{"compound": "Hf atom at the Σ3 twist boundary on the (110) plane of bcc Mo", "system": "Γ = 1/0.84 atoms/nm²", "method": "GGA-PBEsol", "remark": "the same calculation in r2SCAN missed its lab check", "solute segregation energy to the lowest-energy site from a substitutional site in bulk Mo (negative if bound) [eV]": 0.06}